DFT results

SrSO3 in P21/m was studied in r2SCAN meta-GGA, where its root-mean-square displacement of Sr along one axis at 298 K equals 0.090 Å, its root-mean-square displacement of S along one axis at 298 K equals 0.083 Å and its root-mean-square displacement of O along one axis at 298 K equals 0.106 Å.
monoclinic Sm$_{2}$MoO$_{6}$ (at 600 K) was studied in r2SCAN meta-GGA, where its ω at 50% κ$_{ph}$ accumulation equals 52 cm⁻¹ and its ω at 90% κ$_{ph}$ accumulation equals 256 cm⁻¹.